First-principles data

crystal  space group  system  functional  remark  result
Zn₇S₅SeTe  R3m  neutral zinc vacancy (V_Zn) (site 6 of 7), 42-atom cell, from the pure elements  PET-OMat-S (machine-learned potential)  -  ΔEf 3.24 eV
PdNiGa  P4/nmm  -  r2SCAN+SOC  -  near-Fermi-level density of states (DOS, window half-width ≈ 0.4 eV) 0.597 states/eV per atom
Al₂Ga₄AsSb₅  P1  neutral gallium vacancy (V_Ga) (site 2 of 4), 36-atom cell  r²SCAN  -  calculated maximum gap around the Fermi energy 0.662 eV; calculated energy separation between the highest filled and lowest empty states 0.000 eV
Zr2InN  P63/mmc  S substituting for N, 1 in 8  r2SCAN+D3(BJ)  -  substitution energy 1.34 eV
Cr2Rh3Pt4  C2/m  (100) surface, 8.1 Å film  TM  not the ground state; doubtful  near-Fermi-level density of states (DOS, window half-width ≈ 0.2 eV) 1.346 states/eV per atom; spin polarization around the Fermi energy 32.16 %; largest on-site spin moment 3.140 μ_B
Co₅Fe₂Si  Pbam  -  GGA-PBEsol  -  minimum optical phonon frequency ω_min at the Γ point (imaginary modes negative) 58.17 1/cm
AlMn  P4/mmm  substitutional hafnium on the manganese site (Hf_Mn), 1 in 16  LDA  -  near-Fermi-level density of states (DOS, window half-width ≈ 0.4 eV) 0.702 states/eV per atom; spin polarization around the Fermi energy -25.07 %; total magnetization of the cell 31.78 μ_B; largest on-site spin moment 2.306 μ_B
PdYAs(100)  Pnma  10.4 Å film  HSE06  -  calculated bandgap energy 0.15 eV